zinc-blende MgSe (F4̄3m) was studied in PBEsol, where its mean electron mass equals 0.19 m_e.